3C-CSi [No. 216], point defect Cr_Si, charge state 0, 2 unpaired spins, defect concentration 1e20 cm⁻³
functional: r2SCAN + T-matrix and Boltzmann transport
remark: this method missed its lab check; leaves out scattering by the defect's spin or reorientation; may not be converged in the phonon mesh
κ_lat at 300 K with boundary scattering (L = 20 nm): 30.9 W m⁻¹ K⁻¹
κ_lat at 300 K with boundary scattering (L = 100 nm): 70.7 W m⁻¹ K⁻¹
κ_lat at 300 K with boundary scattering (L = 1000 nm): 134 W m⁻¹ K⁻¹

GaN, point defect Fe_Ga, charge state +1, 4 unpaired electrons, free-carrier scattering neglected, defect concentration 1 × 10²⁰ cm⁻³, directionally averaged
functional: HSE06 (partly with r2SCAN force constants) + T-matrix and Boltzmann transport
remark: the same calculation in r2SCAN missed its lab check on dopants that give free carriers; the defect's scattering is probably a little low; leaves out scattering by the defect's spin or reorientation; from a small supercell, whose images affect the defect strongly
κ_lat at 300 K with boundary scattering (L = 20 nm): 18.2 W m⁻¹ K⁻¹
κ_lat at 300 K with boundary scattering (L = 100 nm): 43.3 W m⁻¹ K⁻¹
κ_lat at 300 K with boundary scattering (L = 1000 nm): 87.4 W m⁻¹ K⁻¹